Computed values

| Compound | Case | Theory | Remark | NQCC C_Q for ¹⁷O [MHz] |
|---|---|---|---|---|
| amorphous InGaZnO4 | O atom (bonded to 2 In and 1 Ga at 1.95 to 2.13 Å), melt-quench model no. 8, without defects | r2SCAN with semicore states | such values missed their lab check; a learned potential made the glass | 2.89 |